Compound	Symmetry	System	Theory	Surface energy [J/m²]
(001)-oriented Cu$_{2}$H$_{2}$KO$_{10}$S$_{2}$ surface	C2/m	top layer half a layer of KO$_{2}$, then S	DFT-r2SCAN	0.1
InMoO4	P-3m1	(0001) surface, ending in half a plane of In over O	r2SCAN+U	0.1